First-principles data

According to r2SCAN, KSr3Ir6O19 (space group R3, rhombohedral) has a largest atomic magnetic moment of 0.51 μB, a saturation magnetisation μ_0M_s of 0.00 T, an absolute spin polarisation at the Fermi level of 0.00 % and an energy gain of the FM state over the most stable alternative spin configuration of -18 meV per magnetic atom.